[optB88-vdW//rev-vdW-DF2] reaction cyclo[C(CH2CH3)(Si)CHCHCHCH]* → (EtCp)* + Si* on Si-terminated NiSi2(111) (remark: the same calculation in rev-vdW-DF2 missed its lab check): activation barrier from the adsorbed reactant = 0.86 eV
[RPBE//rev-vdW-DF2] dissociation of adsorbed SiHF3 into adsorbed SiF3 and H on the Ni/Si-terminated NiSi(111) surface: activation barrier from the adsorbed reactant = 0.57 eV, energy of the transition state relative to the gas-phase reactant = 0.66 eV
[rev-vdW-DF2] dissociation of adsorbed NH into adsorbed H and N on NH-covered Mo(110) (precoverage 7.1 nm⁻²), simulation cell of 1.12 nm² in the surface plane (remark: this method missed its lab check on clean surfaces' barriers; the layer rearranges into a higher form than its reference, and a lower one may exist; the layer has a lower arrangement that the search missed; the search may have missed a lower arrangement of the layer): activation barrier from the adsorbed reactant = 1.21 eV
[optB88-vdW//rev-vdW-DF2] the reaction cyclo[CH(SiH2)CHCHCHCH]* → (Cp)* + SiH2* on Si-terminated C49-TiSi2(021) (axes a < c < b) (remark: the same calculation in rev-vdW-DF2 missed its lab check): activation barrier from the adsorbed reactant = 0.61 eV
[r²SCAN+rVV10//rev-vdW-DF2] loss of one H atom from adsorbed CH2OH to the W(110) surface, leaving HCHO* and H* (remark: the same calculation in rev-vdW-DF2 missed its lab check): activation barrier from the adsorbed reactant = 0.56 eV
[optB88-vdW//rev-vdW-DF2] CH2NHC* -> CH2NC* + H* on δ-Ni2Si(100) with Ni termination, in the b < a < c setting (remark: the same calculation in rev-vdW-DF2 missed its lab check): activation barrier from the adsorbed reactant = 0.89 eV
[RPBE//rev-vdW-DF2] reaction cyclo[CH2CH2CH2CH2CH2]* → cyclo[CH2CH2CH2CH2CH]* + H* on Si-terminated ZrSi2(021) (axes c < a < b) (remark: the barrier may be too low, as DFT didn't follow the whole path; the reactant is unbound in this method, so this means little): activation barrier from the adsorbed reactant = 1.45 eV
[r²SCAN+rVV10//rev-vdW-DF2] reaction Ru(C6H6)(tmm)* → Ru(CH2C(CH)CH2)(C6H6)* + H* on Ru(0001), tmm: trimethylenemethane (remark: the same calculation in rev-vdW-DF2 missed its lab check): activation barrier from the adsorbed reactant = 0.66 eV, energy of the transition state relative to the gas-phase reactant = -1.44 eV
[RPBE//rev-vdW-DF2] the reaction AlClI3* → AlClI2* + I* on Al/Ni-terminated NiAl(110) (remark: an adsorbate has partly split; the saddle has no imaginary mode on a rigid slab; the top lies below the separated reactants or products): activation barrier from the adsorbed reactant = -0.01 eV
[rev-vdW-DF2] the reaction SiClOH* → OH* + SiCl* on Ru/Si-terminated CsCl-type RuSi(110) (remark: this method missed its lab check): activation barrier from the adsorbed reactant = 1.20 eV
[rev-vdW-DF2] reaction AlH(N(CH3)2)2* → AlH(N(CH3)2)* + N(CH3)2* on Al-terminated θ-CuAl2(001) (remark: this method missed its lab check): activation barrier from the adsorbed reactant = 0.54 eV, energy of the transition state relative to the gas-phase reactant = -2.13 eV
[rev-vdW-DF2] dissociation of adsorbed CH3NH2 into adsorbed CH3NH and H on the N/Ti-terminated TiN(100) surface (remark: this method missed its lab check): activation barrier from the adsorbed reactant = 1.11 eV, energy of the transition state relative to the gas-phase reactant = 0.09 eV
[RPBE//rev-vdW-DF2] the reaction SiH2Cl* → SiHCl* + H* on Cu(111): activation barrier from the adsorbed reactant = 0.26 eV
[optB88-vdW//rev-vdW-DF2] reaction cyclo[C(CF3)CHC(CF3)OSiHO]* → SiHOC(CF3)(CHC(CF3)(O))* on Ir(211) (remark: the same calculation in rev-vdW-DF2 missed its lab check): activation barrier from the adsorbed reactant = 0.72 eV
[RPBE//rev-vdW-DF2] loss of one H atom from adsorbed CH3 to the Rh(111) surface, leaving CH2* and H*: activation barrier from the adsorbed reactant = 0.44 eV
[r²SCAN+rVV10//rev-vdW-DF2] the reaction Ta(CH3O)2N* → Ta(CH3O)2* + N* on N-terminated ε-TaN(10-11) (remark: the same calculation in rev-vdW-DF2 missed its lab check): activation barrier from the adsorbed reactant = 1.63 eV